First-principles data

Crystal & Space group & System & measured & Theory & Remark & Static k value \\
\hline
LaInAl$_2$N$_4$ & I$\bar{4}$, no. 82 & - & - & PBEsol & doubtful & 15.2 \\
Ba$_2$InO$_3$Br & P4/nmm, no. 129 & +2% biaxial strain parallel to (001), zero out-of-plane strain & - & r2SCAN+D3(BJ) & - & 26.1 \\
Al$_2$CO & P$\bar{4}$m2, no. 115 & - & - & PBEsol & doubtful & 11.6 \\
LiCd2GaS4 & I-42m & - & - & r2SCAN & - & 8.3 \\
SrSb$_2$Sc$_2$O$_7$ & R32, no. 155 & - & - & PBEsol & - & 9.9 \\
ZnCdSSe & Cm, no. 8 & - & - & r2SCAN & - & 9.3 \\
NaLiSrSiO4 & I-4 & -1% biaxial strain in the (001) plane & - & r2SCAN & - & 9.1 \\
Mg2CdZnTe4 & Amm2 & - & - & PBEsol & - & 9.7 \\
CdMg$_3$Te$_4$ & R3m, no. 160 & - & - & PBEsol & - & 8.7 \\
GaN & R3m, no. 160 & P = 2.5 GPa & GaN (wurtzite, P63mc) at ambient pressure: static permittivity 9 & PBEsol & - & 10.3 \\
BaIn$_2$O$_4$ & Fd$\bar{3}$m, no. 227 & P = 1.5 GPa & - & r2SCAN & - & 10.4 \\
fergusonite LaNbO4 & C2/c & - & static permittivity 20 (ceramic, at microwave frequency) & r2SCAN & - & 23.7 \\
Bi2VSbO8 & I-4 & at 10 GPa & - & PBEsol & - & 39.2 \\
zinc-blende BP & - & under uniaxial strain of +2% in the [110] direction & unstrained BP (zincblende, F-43m): static permittivity 11 (300 K) & BLYP & - & 8.9 \\
Y$_2$S$_3$ & C2/m, no. 12 & - & - & PBEsol & - & 16.5 \\
rhombohedral BaTiO$_3$ & R3m, no. 160 & under uniaxial strain of +0.75% in the [11$\bar{2}$0] direction & unstrained BaTiO3 (trigonal perovskite, R3m): static permittivity 500 (173 to 203 K, approximate, below 100 MHz) & PBEsol & - & 73.3 \\
Li$_2$CuAsS$_4$ & I$\bar{4}$2m, no. 121 & - & - & PBEsol & doubtful & 10.1 \\
CdMg$_6$S$_7$ & R3m, no. 160 & - & - & r2SCAN & - & 6.6 \\
SrC$_2$N$_2$Se$_2$ & C2/c, no. 15 & lattice parameters set to CaC$_2$N$_2$Se$_2$ values & - & r2SCAN & - & 6.9 \\
BaAg$_2$HfSeS$_3$ & P1, no. 1 & - & - & r2SCAN & - & 13.4 \\
K$_2$HSI & P2$_1$/m, no. 11 & - & - & r2SCAN+D3(BJ)-ATM & - & 5.6 \\
CsRbAuSb & P2$_1$/m, no. 11 & lattice parameters set to CsRbAgSb values & - & r2SCAN & doubtful & 11.7 \\
NaK$_2$I$_3$ & C2/m, no. 12 & - & - & PBEsol & - & 6.1 \\
Hf$_2$CN$_4$ & P$\bar{3}$m1, no. 164 & - & - & PBEsol & - & 17.5 \\
LuAl$_2$GaN$_4$ & Pmm2, no. 25 & - & - & r2SCAN & - & 9.6 \\
MgGeP$_2$O$_8$ & C2/m, no. 12 & under uniaxial strain of -2% in the [001] direction & - & PBEsol & - & 8.6 \\
LiLa2NbO6 & P21/c & -0.5% biaxial strain in the (001) plane & - & r2SCAN & - & 32.8 \\
Cd$_2$HfSnO$_6$ & R3, no. 146 & +3% isotropic strain within the (0001) plane & - & PBEsol & - & 29.3 \\
La$_4$O$_4$BrClI$_2$ & I4mm, no. 107 & - & - & PBEsol & doubtful: it relaxed to a cell whose proportions differ from the given one's by over 8% & 14.4 \\
Na$_2$HfZr$_3$N$_6$ & Cm, no. 8 & - & - & PBEsol & - & 34.6 \\
K$_2$AsOF$_5$ & I4mm, no. 107 & - & - & r2SCAN & - & 5.2 \\
BaTaNbO$_6$ & Cm, no. 8 & uniaxial ε_[001] = +1.5%, ε$_⊥$ = 0 & - & PBEsol & - & 16.0 \\